Simulation summary

Al on Ti's site in amorphous Ru50Ti50 (mean over sites) was studied in RPBE on r2SCAN geometries (remark: the same calculation in r2SCAN missed its lab check; a learned potential made the glass; only 1 site gave a value; sites were chosen for an easy hop of the host's atom), where its relative activation energy for vacancy hopping vs Ti (barrier difference less binding) equals 0.07 eV.